At the r2SCAN level, hexagonal AlN (space group P63mc, hexagonal) (wurtzite, uniaxial compression along [2-1-10], all other stress components relaxed) (remark: past the first instability in r2SCAN) shows a lowest normal-mode frequency of a small supercell at 14% compression strain (center-of-mass translations omitted, negative for an unstable mode) of 3.93 THz.
According to LC-ωPBE-D3(BJ)/SMD//B3LYP-D4, the aqueous cleavage of the B-N bond of B(NH2)(OH)-NHB(NH2)2 (a cluster model of boron nitride) by H3PO4 (3 further explicit waters, etchant at 1 mol/L, an alternative to the lowest path found, associative path) (remark: this method missed its lab check) has a ΔG‡ at 25 °C (maximum rise in G from the reactants or any prior minimum) of 54.3 kJ mol⁻¹.
According to r2SCAN, VN (space group Fm-3m) (in tension along [110], other stresses relaxed) (remark: in r2SCAN the structure is unstable, or nearly so, even before it's strained) has a [001] lateral strain at a longitudinal tensile strain of 30% of -6.0 %, a [001] lateral strain at a longitudinal tensile strain of 32.5% of -6.5 %, a [001] lateral strain at a longitudinal tensile strain of 35% of -6.8 %, a [001] lateral strain at a longitudinal tensile strain of 37.5% of -7.2 %, a [001] lateral strain at a longitudinal tensile strain of 40% of -7.5 % and a [001] lateral strain at a longitudinal tensile strain of 42.5% of -7.8 %.
At the r2SCAN+rVV10 level, an Al atom (bonded to 3 Cl, and to 3 O of the surface) of intact adsorbed Al2Cl6 on α-Al2O3 (0001) (hydroxylated, bridging OH: 15.3 nm⁻²) (at a coverage of 0.73/nm²) (remark: partly dissociated, with a bond stretched by over 18%) shows a minimum Al–Cl bond length of 2.19 Å, a largest bond length d(Al–Cl) of 2.55 Å, a minimum adsorbate–substrate bond length d(Al–O) of 1.91 Å, a maximum Al–O bond distance to the substrate of 2.01 Å and a height above the topmost non-hydrogen atom of the adsorbate-free surface of 1.4 Å.
At the PBEsol level, B diffusion along the coincidence-site-lattice interface between Ru(0001) and Ti-terminated TiN(111) (16:13 coincidence cell, rotation angle 13.9°, TiN strained by 0.3% and 0.3%) (remark: the same calculation in r2SCAN missed its lab check; an idealized interface) shows a relative energy of substitutional B, referenced to the most stable B state there of 0.64 eV and an E(B_i) − E(most stable B state there) of 0.00 eV.
At the r2SCAN ΔSCF level, an O atom (bonded to 1 Hf at 1.98 Å and 3 Ta at 2.06 to 2.49 Å; 1.1 Å from the defect's centre; 1.2 Å outside the electrode's outer plane) at an N vacancy (0.3 Å outside the electrode's outer plane) in a stack of TaN(001)/a-HfO2/TaN(001) stack with 4.8 extra O atoms per nm² (remark: atoms' shifts narrowly missed their lab check; one small model of the interface; the stack has a lower, rebuilt form; includes a wider rearrangement of the stack; atoms move off their sites) shows an O 1s core-level shift (CLS) referenced to the same atom in the defect-free cell of 0.87 eV.
At the HISS level, the F_i–C_Si pair in diamond cubic Si (μ_tot(q = +1) = 0 μB, μ_tot(q = 0) = 1 μB) (remark: one charge is never the lowest (negative U)) shows a ΔQ (+1/0) of 1.40 amu^½ Å and a largest atom displacement on changing charge state, +1/0 of 0.19 Å.
At the r2SCAN level, interstitial V in amorphous Si3N4 (q = +2, average of the lowest-energy sites of the cells) (remark: a learned potential made the glass; the guest binds to a flaw of the glass in some cells) shows a Bader effective charge of V, positive for electron loss of 1.45 e and a net spin magnetization of 2.5 Bohr magnetons.
According to PBEsol ΔSCF on r2SCAN+rVV10 geometries, a Mo atom (bonded to 6 F, and to O of the surface) of intact adsorbed MoF6 on bare bixbyite In2O3(111) (coverage 0.56 per nm²) (remark: its lab check passed, but had no case like this; partly dissociated, with a bond stretched by over 18%; its calibration, in a metal, may not carry over; at best metastable, as a reacted form is lower; a bond of the surface opens; less sure, as electrons probably drifted into a level that the hole pulls down; functionals disagree widely; less sure for a transition metal in a compound) has a Mo 3d5/2 BE (vs. E_vac of the adsorbate-free surface, one-point calibration to experiment) of 238.52 eV.
At the r2SCAN level, a Ga atom (bonded to 5 O; to 6 O without the defect; 3.30 Å from the defect) at interstitial H (charge +1; as a hydroxyl; nearest metals Ga at 2.3 Å, Ga at 2.5 Å, In at 2.7 Å, In at 2.8 Å and Ga at 3.3 Å) in amorphous In-Ga oxide (In:Ga = 1:1) (remark: not checked against measurements; a learned potential made the glass; includes a lasting rearrangement of the glass; without the cell's charged background, about 0.2 eV higher per unit of positive charge; with the core hole its sign may differ) shows an initial-state Ga 1s core-level shift (CLS) from the mean Ga binding energy in the defect-free film of 0.17 eV and an initial-state Ga 1s core-level shift (CLS) from the same atom's binding energy in the pristine structure of -0.21 eV.
According to r2SCAN with semicore states, an O atom (bonded to 2 In and 1 Ga at 1.82 to 2.08 Å) in amorphous In-Ga oxide (In:Ga = 1:5) (defect-free, quenched sample 5) (remark: such values missed their lab check; a learned potential made the glass) has a ¹⁷O C_Q of 4.78 MHz.
According to r2SCAN+rVV10//rev-vdW-DF2, the reaction RhCl(PF3)2* → RhCl(PF3)* + PF3* on Rh(211) (remark: the same calculation in rev-vdW-DF2 missed its lab check; it probably has a faster way to split; no saddle, as the path falls straight to the products; the slab's lower magnetic state isn't used) has an E_max of the proposed path vs. gas-phase reactant of -4.66 eV.
According to r2SCAN+rVV10, polar orthorhombic (Pca21) ZrO2 with Ge on 3.12% of the cation sites and Ti on 3.12% of the cation sites (cell and ions relaxed to zero stress, single Zr30GeTiO64 SQS cell) has an average anion off-centring along the polar direction, relative to the fluorite sites of 0.254 Å.
At the ωB97M-V/SMD//B3LYP-D4 level, the aqueous cleavage of the Si-O bond of SiH3-OH by water (3 further explicit waters, in pure water, associative path) (remark: this method missed its lab check) shows an electronic energy of the reactant complex relative to the isolated reactants of -21.2 kJ mol⁻¹, an electronic energy of the first transition state (Si–O bond formation with 2 hydrogen transfers) with respect to the isolated reactants of 50.2 kJ mol⁻¹, an electronic energy of INT (adduct) relative to infinitely separated reactants of 48.7 kJ mol⁻¹, an E_el(TS2, Si–O breaking and 2 H transfers) − E_el(separated reactants) of 49.2 kJ mol⁻¹ and a relative electronic energy of the product complex (separated reactants set to zero) of -21.2 kJ mol⁻¹.
According to PBEsol, the band of the rock of CH3 bonded to N (mixed with the antisymmetric N-C stretch of CH3 bonded to N; the 3rd highest in wavenumber of 4 such; 2 modes per cell) at the reacting site after the step SiMe3(NMe2) → SiMe3* + NMe2* on Mo(110) covered by half a monolayer of O in 3-fold hollow sites with (2×1) periodicity (cell area 1.1 nm²) (remark: not checked against measurements; the product may have lower forms) has an integrated IR absorption intensity per cell, polarised along the surface normal of 0.0 km/mol.
At the r2SCAN on r2SCAN+rVV10 geometries level, an F atom (in F3Si; bonded to Si, and to Ta of the surface; one of 2 alike) of reacted SiF4 (split into F3Si (on Ta) and F (on Ta)) on clean Ta(110) (at a coverage of 0.81/nm²) (remark: other products may be lower) shows a ground-state q_Bader(F) of -0.87 e, a q_Bader(F) with the core hole (hole charge included) of -0.12 e, a core-hole-induced increase in the adsorbate's Bader electron count (overestimates CT) of 0.55 and an initial-state F 1s CLS range over like atoms (max − min) of 0.24 eV.
According to rev-vdW-DF2//r2SCAN+rVV10, aniline on the bare InAs(110) surface (coverage 0.64 × 10¹⁴ cm⁻², molecular state) (remark: the same calculation in r2SCAN+rVV10 missed its lab check) has an adsorption energy, negative when adsorption is favourable of -1.01 eV.
According to PBEsol, the band of the C-H stretch of CH bonded to two C and Co (2 modes per cell) at the reacting site after the step aniline → NHPh* + H* (aniline dissociates at a bond to H) on clean Co(0001) (cell area 0.8 nm²) (remark: such values missed their lab check in r2SCAN+rVV10; the product may have lower forms) has an intensity-weighted ⟨ν̃_harm⟩ of 3070 cm⁻¹.
At the PW6B95-D3(BJ)//ωB97X-D3(BJ) level, the gas-phase reaction Ta(CH3)Cl2I2 + HI → TaCl2I3 + CH4 (remark: the same calculation in ωB97M-V missed its lab check on transition metals' reaction enthalpies) shows an enthalpy change of the reaction at 298 K of -133.5 kJ mol⁻¹.
According to PBEsol on HSE06 geometries, the Zr_Hf–S_O pair in monoclinic HfO2 (space group P21/c, monoclinic) (charge -1, spin 1/2, on the O site with 3 Hf at a mean 2.08 Å, about C1 symmetry, nucleus: Zr with 6 O at 2.18 to 2.28 Å and 1 S at 2.40 Å, part of the defect and with the most spin) has a Voronoi spin population of the atom of 0.367 electrons.
According to HSE06, F_O in amorphous In-Ga oxide (In:Ga = 2:1) (on O site, pre-defect bond distances to Ga/In/In = 1.83/2.03/2.11 Å) (remark: a learned potential made the glass; not checked against measurements; one site in one model) has a Fermi level, counted upwards from the conduction band minimum, at which the ion takes two electrons and parts into a neutral O vacancy and a distant ion (charge +1) of 0.85 eV.
According to r2SCAN+rVV10, one Cd atom on free-standing graphene with a six-atom hole (one ring) whose 6 rim atoms each carry one F (remark: not checked against measurements) has a through-plane migration barrier across the sheet from the landing site of 2.59 eV.
According to LDA on r2SCAN+rVV10 geometries, a shorted capacitor of polar (Pca21) Hf0.5Zr0.5O2 (001) between Ti-ended TiN(111) electrodes (8 cation planes thick, ordered alloy, rock-salt TiN strained to fit the film, abrupt single-domain model, polarization counted from cubic fluorite, with Al in place of the metal of the electrode's first plane at its top interface, polarized away from the top interface) (remark: the same calculation in HSE06 missed its lab check; the film became distorted at an interface) has a conduction-band offset from the electrode Fermi level (P away from the interface) of 0.61 eV, an electron Schottky barrier height with polarization pointing toward the interface of 0.30 eV, a depth of the valence-band maximum below the electrode Fermi level (P away from the interface) of 3.34 eV and a Φ_p (P pointing toward the interface) of 3.66 eV.
At the HSE06 on r2SCAN geometries level, a Ga atom (neighbours O at 1.91, 1.92, 2.11 and 2.17 Å; H at 1.54 Å; nearest metal Ga at 2.83 Å; 1.54 Å from the defect) at an O vacancy with one H 2.6 Å away (charge -1; as H on metal; the missing O was bonded to 3 Ga; the metals nearest to the vacant site are Ga at 1.4 Å, Ga at 1.6 Å, Ga at 2.2 Å, Ga at 3.4 Å and Zn at 3.4 Å) in amorphous gallium-zinc oxide (2:1 Ga:Zn) (remark: such values missed their lab check; a learned potential made the glass; metals trap two of the electrons; the sign means little, as η is near 1) shows a ⁷¹Ga NMR quadrupolar coupling parameter C_Q of -40.4 MHz and a quadrupole asymmetry parameter η of 1.
According to r2SCAN, the H_i–Si_In pair in zinc-blende InP (net charge 0 e) (remark: such values missed their lab check, which had only other elements; one k-point can split like atoms by about 0.3 eV) has a P 2p core-electron binding energy shift ΔCEBE referenced to defect-free bulk (initial-state model, mean of 3 atoms at a distance of 2.4 Å from the defect centre) of 0.25 eV, an In 3d core-electron binding energy shift ΔCEBE referenced to defect-free bulk (initial-state model, mean of 3 atoms at a distance of 3.1 Å from the defect centre) of 0.02 eV, an initial-state P 2p core-level shift ΔE_B with respect to the perfect crystal for the atom at 3.6 Å from the defect centre of -0.08 eV, a P 2p core-electron binding energy shift ΔCEBE referenced to defect-free bulk (initial-state model, mean of 3 atoms at a distance of 3.7 Å from the defect centre) of -0.03 eV and an In 3d core-electron binding energy shift ΔCEBE referenced to defect-free bulk (initial-state model, mean of 6 atoms at a distance of 4.4 Å from the defect centre) of 0.10 eV.
At the rev-vdW-DF2 level, SiH/Si-terminated Mo3Si(110) with an C precoverage of 8.9 nm⁻² (surface cell area 1.35 nm²) (remark: the surface itself rearranges; the layer rearranges into a higher form than its reference, and a lower one may exist; may include a further rebuilding of the surface) shows a net adsorbate charge (Bader partitioning of the electron density) of 0.02 e, a Δφ on adsorption of 0.04 eV and a maximum harmonic vibrational wavenumber of the adsorbate of 2061 cm⁻¹.
At the PBEsol ΔSCF on r2SCAN+rVV10 geometries level, a C atom (bonded to 2 H, N and C; one of 4 alike) of intact adsorbed SiH2(NEt2)2 on bare Ir(111) (coverage 0.63 per nm²) (remark: its lab check passed, but had no case like this; at best metastable, as a reacted form is lower) shows a binding energy of the C 1s photoemission line (zero at the Fermi level, calibrated using one measured line) of 284.90 eV.
At the HSE06 level, a normal Si–Si bond in the vicinity of the Si0.75Ge0.25(001)/SiO2 interface (Si0.75Ge0.25 at the in-plane lattice constant of Si) (in the Si0.75Ge0.25, 1.6 Å away from interface 1) (remark: one site in one model; shallow levels aren't counted) shows a thermodynamically stable charge state for all Fermi levels in the Si0.75Ge0.25 gap of 0.00 e.
According to r2SCAN ΔSCF on r2SCAN+rVV10 geometries, a C atom (bonded to O and Mo, and to O of the surface) of intact adsorbed Mo(CO)6 on hydroxylated wurtzite ZnO(0001), with 5.6 bridging OH per nm² (coverage 0.92 per nm²) (remark: not checked against measurements; the slab has an unscreened polarization field; a bond of the surface opens) has an initial-state part of the C 1s shift (relative to C bonded to O and Mo in gaseous hexacarbonylmolybdenum) of -2.21 eV.
According to r2SCAN+rVV10 + transition-state theory with a kT/h prefactor, a regular oxygen atom near the interface of amorphous Al2O3 on SnO(001) (3.8 Å into the amorphous Al2O3 from interface 2, total charge +1, reaction: O-H → H on another O, sought towards the channel's middle) (remark: one path at one site in one model; not checked against measurements) has a log10(k_f/s⁻¹) with zero-point energy correction at 125 °C of 1.2, a log10(k_f/s⁻¹) with zero-point energy correction at 400 °C of 6.2, a log10 k_−1 (k_−1 in s⁻¹, reverse step, ZPE-corrected) at 125 °C of -2.5 and a log10 k_−1 (k_−1 in s⁻¹, reverse step, ZPE-corrected) at 400 °C of 4.0.
According to r2SCAN, an H atom (neighbours In at 1.87 Å (which has 4 O), Zn at 1.91 Å (4 O); nearest O at 2.62 and 2.74 Å) at an O vacancy holding two H (charge +2; as one H on metal and a hydroxyl; the missing O was bonded to 2 In and 2 Zn; nearest metals In at 2.1 Å, Zn at 2.1 Å, Zn at 2.4 Å, In at 2.8 Å and Zn at 3.0 Å) in amorphous In-Zn oxide (In:Zn = 1:2) (remark: such values missed their lab check, which had only other elements; a learned potential made the glass) has a ²H QCC (C_Q) of 0.048 MHz and a quadrupole asymmetry parameter η of 0.12.
According to HSE06, Mn on Bi's site in BiSbTe3 (space group P2/m) (an ordered alloy) (remark: this charge state isn't settled) has a distance between Mn and its nearest neighbor Te in the -1 charge state of 2.91 Å and a Mn dopant offset from the lattice site at q = -1 of 0.14 Å.